1. Si<sub>2</sub>Cl<sub>6</sub> over Ru(0001) partly covered by a (2×2) O adlayer of one-quarter monolayer in hcp threefold hollows, molecular adsorption, coverage 0.99 nm⁻²: r²SCAN+rVV10 (remark: at best metastable, as a reacted form is lower in r2SCAN+rVV10) net Bader charge of the adsorbate 0.07 e, work function change upon adsorption 0.34 eV
2. RuCpEt(CO)2 adsorbed on α-cristobalite SiO2(101) with 2.4 OSiMe3 and 2.4 OH per nm², molecular adsorption, coverage 0.61 nm⁻²: r²SCAN+rVV10 (remark: one of several forms of this termination) net Bader charge of the adsorbate -0.01 e, vacuum-level change caused by the adsorbate -0.54 eV
3. adsorbed MoO(CH<sub>3</sub>) on Mo(110): rev-vdW-DF2 net Bader charge of the adsorbate -1.09 e, work function shift on adsorption at 1 adsorbate per 1.12 nm² -0.47 eV, harmonic ν<sub>max</sub> of the adsorbate 2972 cm^-1
4. SiH<sub>3</sub>SiH<sub>2</sub> adsorbed on the Rh(111) surface with 1.3 preadsorbed acetylacetonate ligands per nm², 1.57 nm² cell, acac: acetylacetonate: rev-vdW-DF2 net Bader charge of the adsorbate 0.02 e, adsorption-induced work function change 0.05 eV, harmonic ν<sub>max</sub> of the adsorbate 2163 cm^-1
5. Ni(CO)<sub>4</sub> on the hydroxylated (0001) face of alpha-phase Al<sub>2</sub>O<sub>3</sub> bearing 15.3 bridging OH nm⁻², molecular adsorption, coverage 0.73 nm⁻²: r²SCAN+rVV10 net Bader charge of the adsorbate 0.00 e, vacuum-level change caused by the adsorbate 0.19 eV
6. C<sub>2</sub>H<sub>2</sub>* on Si-terminated tetragonal MoSi<sub>2</sub>(112) precovered with 7.3 Si*/nm², surface cell area 1.24 nm²: rev-vdW-DF2 (remark: the surface itself rearranges; the layer rearranges into a lower form than its reference; the search may have missed a lower arrangement of the layer) net Bader charge of the adsorbate -1.36 e, adsorption-induced work function change -0.25 eV, harmonic ν<sub>max</sub> of the adsorbate 3019 cm^-1
7. NiCl* on Al/Ni-terminated NiAl(110): rev-vdW-DF2 net Bader charge of the adsorbate -1.09 e, work function shift on adsorption at 1 adsorbate per 0.94 nm² 0.20 eV, harmonic ν<sub>max</sub> of the adsorbate 307 cm^-1
8. adsorbed CF<sub>3</sub>C(O)<sub>2</sub>CHC(CF<sub>3</sub>)O on Ir(211): rev-vdW-DF2 net Bader charge of the adsorbate -1.38 e, work function shift on adsorption at 1 adsorbate per 1.82 nm² 0.55 eV, harmonic ν<sub>max</sub> of the adsorbate 2999 cm^-1
9. HfCp2Me2 adsorbed on β-Si3N4(0001) with 6.0 F and 6.0 NH per nm², molecular adsorption, coverage 0.67 nm⁻²: r²SCAN+rVV10 (remark: at best metastable, as a reacted form is lower in r2SCAN+rVV10) net Bader charge of the adsorbate 0.04 e, vacuum-level change caused by the adsorbate -0.09 eV
10. HfCp2Me2 adsorbed on bare W(110), molecular adsorption, coverage 0.88 nm⁻²: r²SCAN+rVV10 (remark: partly dissociated, with a bond stretched by over 18%; at best metastable, as a reacted form is lower in r2SCAN+rVV10) net Bader charge of the adsorbate -1.54 e, work function change upon adsorption -1.57 eV
11. AlHMe2 adsorbed on bare C54-TiSi2(001), molecular adsorption, coverage 0.64 nm⁻²: r²SCAN+rVV10 (remark: the thin slab distorts; the surface is metastable, as it has a lower form; at best metastable, as a reacted form is lower in r2SCAN+rVV10) net Bader charge of the adsorbate 0.11 e, work function change upon adsorption 0.16 eV
12. RhH* on Al/Rh-terminated RhAl(110): rev-vdW-DF2 net Bader charge of the adsorbate -1.05 e, work function shift on adsorption at 1 adsorbate per 1.01 nm² -0.19 eV, harmonic ν<sub>max</sub> of the adsorbate 1224 cm^-1